First-principles data

formula; symmetry; method; direction-averaged optical dielectric constant; static refractive index n(0) averaged over directions
monoclinic Rb2ThBr2I4; C2/m; DFT (r2SCAN); 3.218; 1.794